Rb₃TlV₂O₈ (space group No. 164); r²SCAN; energy above the ground-state hull: 6 meV per atom; cohesive energy E_c: 4.79 eV atom⁻¹; volumetric mass density: 4.78 g/cm^3; spin-orbit-corrected formation energy per atom: -2.181 eV atom⁻¹
Y₄GeBiTe₂ (space group No. 10); r2SCAN+rVV10; mean Y Bader volume: 17.0 Å³; mean Ge Bader volume: 36.9 Å³; mean Bi Bader volume: 42.1 Å³; mean Te Bader volume: 41.8 Å³
MnRu₄Al₃ (space group No. 123); r²SCAN; volume dependence of the magnetic moment, ∂ln m/∂ln V: 1.65; bulk modulus −V(∂P/∂V): 221 GPa
CuZn₆Al₂ (space group No. 12); r²SCAN; V/N: 15.2 Å³/atom
PdPt₃Sb₂ (space group No. 12); r²SCAN; V/N: 18.2 Å³/atom
Ni₂FeSe₄ (space group No. 12); r²SCAN; elastic tensor component C46: -2.4 GPa
CsLiCd₃O₄ (space group No. 8); r2SCAN shifted to the HSE06 gap; n (λ = 589 nm, E at 14° to c): 2.16; RI at 589 nm (along b): 2.19; refractive index at 589 nm in a direction 29° from the a axis: 2.23
BiPdTe (space group No. 31); r2SCAN+rVV10; real part of the relative permittivity at 633 nm: 0.27; dielectric loss factor ε″ at 633 nm wavelength: 25
Na4BeCl6 (space group Cc); HSE; calculated E_gap: 6.53 eV
Rh₅Al₆ (space group No. 71); r²SCAN; shear modulus: 98.8 GPa; Young's modulus: 252 GPa; negative ratio of transverse to axial strain: 0.27; volumetric mass density: 7.25 g/cm^3; bulk modulus −V(∂P/∂V): 185 GPa; universal anisotropy: 0.09
Ag₃GeF₇ (space group No. 8); HSE; calculated E_gap: 2.56 eV
Ni₃Sb₂Se₂ (space group No. 12); r²SCAN; mean Ni Bader volume: 12.3 Å³; mean Sb Bader volume: 23.2 Å³; mean Se Bader volume: 22.6 Å³